We ran DFT (r2SCAN) on WIr2B3 (tungsten iridium boride) (R32) and found that its modulus of elasticity in shear is 152.1 GPa and its modulus of elasticity in tension is 396 GPa.

When CaNiSi (calcium nickel silicide) (Pnma) (NSP calculation) is calculated with DFT (r2SCAN), the formation enthalpy is -0.51 eV per atom.

We ran DFT (r2SCAN) on the Ti-V-Fe-Co compound TiVFe2Co4 (P4/mmm) and found that its maximum local moment m_max is 3.16 Bohr magnetons, its μ_0M is 1.51 T, its magnitude of the spin polarisation P at the Fermi energy is 60 % and its energy advantage of parallel spin alignment over the best alternative arrangement is 145 meV per magnetic atom.

We ran r2SCAN+rVV10 on KOH·2H2O (P4mm) and found that its mass density is 1.96 g/cm³ and its atomization energy per atom is 3.61 eV per atom.

When KWF4 (potassium tungsten fluoride) (Immm) is calculated with DFT (r2SCAN), the formation enthalpy is -2.65 eV per atom.

We ran r2SCAN+U+rVV10 on Fe2O3·2H2O (C2) and found that its cell volume per atom is 10.5 A^3/atom.

We ran DFT (r2SCAN) on Cr2UO6 (chromium uranium oxide) (P-31m) and found that its maximum local moment m_max is 2.29 Bohr magnetons, its μ_0M is 0.00 T and its energy advantage of parallel spin alignment over the best alternative arrangement is -50 meV per magnetic atom.

When CsAgF5 (P4/nmm) is calculated with r2SCAN+rVV10, the maximum local moment m_max is 0.11 Bohr magnetons, the μ_0M is 0.00 T and the energy advantage of parallel spin alignment over the best alternative arrangement is -4 meV per magnetic atom.